Simulation summary

Formula	Symmetry	System	Theory	Strain energy per atom [meV per atom]	σ (uniaxial, tension positive) [GPa]
ScInAlN3	Imm2	+1.6% uniaxial strain along [001]	SevenNet-l3i5+D3(BJ) (machine-learned potential)	2.463	4.508